DFT results

r2SCAN+rVV10 run on Rh(001) on a GeO2(0001) (quartz type) substrate (remark: this method failed a lab check: a work of adhesion's change between two substrates) finished: work of separation = 0.49 J/m², work of adhesion (at most twice the metal's surface energy) = 0.49 J/m², contact angle = 147 degrees